{"compound": "CuInO2(01-12) with a ZnTe(110) overlayer", "method": "r²SCAN+rVV10 with HSE06 band edges", "valence band offset Ev(film) − Ev(substrate) [eV]": 0.82, "conduction band offset Ec(film) − Ec(substrate) [eV]": 1.17}
{"compound": "vertical BiOBr/GeS heterostructure of monolayers", "method": "r²SCAN+rVV10 with HSE06 band edges", "remark": "this method failed a lab check: barrier for holes", "valence band offset Ev(bottom layer) − Ev(top layer) [eV]": 2.457}
{"compound": "Ti2N deposited on CdTe(001)", "method": "r2SCAN meta-GGA", "interfacial energy per unit area (γ_int) [J/m²]": 1.42}
{"compound": "CoSi(001) (FeSi structure) covered by W(110)", "method": "r²SCAN+rVV10", "work of interfacial separation per unit area [J/m²]": 4.84, "adhesion energy Wad (capped at twice the metal's surface energy) [J/m²]": 4.84, "equilibrium contact angle [°]": 76, "interlayer distance at the interface [Å]": 2.01}
{"compound": "Ni2Si(001)/Yb(100) interface", "method": "r²SCAN+rVV10", "interface separation energy [J/m²]": 3.11, "closest atomic contact across the interface [Å]": 2.73}
{"compound": "MgB2(10-11)/ZnTe(110) Schottky contact", "method": "r²SCAN+rVV10 with HSE06 band edges", "remark": "this method failed a lab check: a barrier's change between two metals on one substrate", "electron barrier height [eV]": 1.15, "hole barrier height [eV]": 0.89}
{"compound": "Pb0.5Ba0.5TiO3/BaTiO3 heterojunction on BaTiO3(001)", "method": "a dielectric-dependent hybrid + SOC", "valence band offset Ev(first layer) − Ev(second layer) [eV]": 0.615, "calculated Eg(first layer) [eV]": 2.590, "calculated Eg(second layer) [eV]": 3.187}
{"compound": "Rh2P(110)/CaZrO3(100) interface", "method": "r²SCAN+rVV10", "remark": "this method failed a lab check: work of separation", "interface separation energy [J/m²]": 1.37}
{"compound": "Hf3Ge2 deposited on c-BN(110)", "method": "r²SCAN with HSE06 band edges", "remark": "this method failed its lab check", "electron barrier height [eV]": 3.07, "hole barrier height [eV]": 2.71}
{"compound": "hexagonal Co(0001)/Ti3InN(100) interface", "method": "r²SCAN+rVV10", "interface separation energy [J/m²]": 3.74, "closest atomic contact across the interface [Å]": 2.03, "work function of the film minus that of the substrate [eV]": 1.44}
{"compound": "BaSi deposited on Si(111), with interfacial P", "method": "r²SCAN with HSE06 band edges", "remark": "this method failed its lab check", "electron barrier height [eV]": 0.51, "hole barrier height [eV]": 0.61}
{"compound": "Al2O3(01−12) (corundum structure) covered by Zn(0001)", "method": "r²SCAN+rVV10", "interlayer distance at the interface [Å]": 2.49}
{"compound": "AlInAs2(100) [zincblende (110)]/AgInSe2(110) interface", "method": "r²SCAN+rVV10", "interface separation work (W_sep) [J/m²]": 1.38, "minimum atom–atom separation across the interface [Å]": 2.41, "dipole at the interface [eV]": -0.04}
{"compound": "F-43m BN(110) on Immm Sr2PdO3(001)", "method": "r²SCAN+rVV10 with HSE06 band edges", "valence band offset Ev(film) − Ev(substrate) [eV]": 0.02, "conduction band offset Ec(film) − Ec(substrate) [eV]": 3.78}
{"compound": "ScB2 deposited on InGaP2(001)", "method": "r²SCAN with HSE06 band edges", "remark": "this method failed its lab check", "electron barrier height [eV]": 0.49, "hole barrier height [eV]": 1.25}
{"compound": "P21/m HfSe3(10-1) on P-4m2 AlInAs2(100) [zincblende (110)]", "method": "r²SCAN+rVV10 with HSE06 band edges", "valence band offset Ev(film) − Ev(substrate) [eV]": 1.24, "conduction band offset Ec(film) − Ec(substrate) [eV]": 0.67}
{"compound": "AlP(100) with a TiP2S6(100) overlayer", "method": "r²SCAN+rVV10 with HSE06 band edges", "valence band offset Ev(film) − Ev(substrate) [eV]": -0.80, "conduction band offset Ec(film) − Ec(substrate) [eV]": -0.74}
{"compound": "Sb2Te2Se on HfS3", "method": "r²SCAN+rVV10 with HSE06 band edges", "remark": "this method failed a lab check: barrier for holes", "valence band offset Ev(bottom layer) − Ev(top layer) [eV]": -1.328}
{"compound": "largely disordered Al3Zr on amorphous HfO2", "method": "r²SCAN with HSE06 band edges", "remark": "a learned potential made the glass; doubtful", "hole barrier height [eV]": 4.398}
{"compound": "LaScO3/SrTi0.5Zr0.5O3 heterojunction on LaScO3(001)", "method": "a dielectric-dependent hybrid + SOC", "valence band offset Ev(first layer) − Ev(second layer) [eV]": 0.084, "calculated Eg(first layer) [eV]": 6.168, "calculated Eg(second layer) [eV]": 4.502}
{"compound": "Pnma NiGe(001) on I4/mmm Ca4As2O(101)", "method": "r²SCAN+rVV10 with HSE06 band edges", "remark": "this method failed a lab check: a barrier's change between two metals on one substrate", "electron barrier height [eV]": 1.01, "hole barrier height [eV]": 0.85}
{"compound": "MgSiAs2(001)/ZnSnAs2(100) interface", "method": "r²SCAN+rVV10", "interface separation work (W_sep) [J/m²]": 2.11, "minimum atom–atom separation across the interface [Å]": 2.36, "dipole at the interface [eV]": 0.33}
{"compound": "CaIn2P2(10-10)/CsAu(110) interface", "method": "r²SCAN+rVV10", "interface separation energy [J/m²]": 0.57, "closest atomic contact across the interface [Å]": 2.75, "interfacial dipole energy [eV]": 1.57}
{"compound": "Ti2GaC(0001)/Pt2Te3(0001) interface", "method": "r²SCAN+rVV10", "interface separation energy [J/m²]": 2.39, "closest atomic contact across the interface [Å]": 2.63, "work function of the film minus that of the substrate [eV]": 0.14}
{"compound": "GaAs0.0625P0.9375/AlP0.9375Sb0.0625 on GaP(110)", "method": "HSE06 + SOC", "conduction band offset Ec(second layer) − Ec(first layer) [eV]": -0.644, "valence band offset Ev(first layer) − Ev(second layer) [eV]": 0.217, "calculated Eg(first layer) [eV]": 2.151, "calculated Eg(second layer) [eV]": 1.724}
{"compound": "SiO2 on AlGaAs2", "method": "dielectric-dependent PBE0", "remark": "a learned potential made the glass; this method failed its lab check", "calculated Eg (insulator) [eV]": 9.830}
{"compound": "P63/mmc PtSb(10-11) on P21/m HfSe3(001)", "method": "r²SCAN+rVV10", "closest atomic contact across the interface [Å]": 2.47, "interfacial dipole energy [eV]": -0.20}
{"compound": "InAs0.625P0.1875Sb0.1875/Mg0.6875Hg0.3125Se heterojunction on GaSb(110)", "method": "HSE06 + SOC", "remark": "this method failed a lab check: barrier for electrons", "conduction band offset Ec(second layer) − Ec(first layer) [eV]": 0.356}
{"compound": "interstitial potassium at a rough SiO2/Si(001) interface", "system": "incorporated dose: 1.69x10^14 at/cm2", "method": "r2SCAN meta-GGA", "remark": "a nearly equal site gives another shift; energies inside the insulator are largely the cost of charging the slab; a lone dopant may differ; an idealized interface; this method failed its lab check", "interstitial energy in the silicon interior with respect to the main interface site [eV]": 4.77, "interfacial interstitial energy relative to the main interface site [eV]": 0.00, "ΔE (main interface site → interstitial site in bulk SiO2) [eV]": 0.06}
{"compound": "In2O3(01−12) (corundum structure) covered by Ti(0001)", "method": "r²SCAN+rVV10 with HSE06 band edges", "remark": "the interface didn't stay intact", "electron barrier height [eV]": -1.12}
{"compound": "I41/amd Sn(100) on F-43m TbNiSb(110)", "method": "r²SCAN+rVV10", "remark": "this method failed a lab check: work of separation", "interface separation energy [J/m²]": 1.38}
{"compound": "Sb impurity on a mixed (Ge,Si) site at the interface between CoSi2(001) and Si0.5Ge0.5(001)", "system": "incorporated dose: 1.62x10^14 at/cm2", "method": "r2SCAN meta-GGA", "remark": "a nearly equal site gives another shift; an idealized interface; this method failed its lab check", "electron barrier change due to interface doping, ΦBn(doped) − ΦBn(clean) [eV]": -0.33}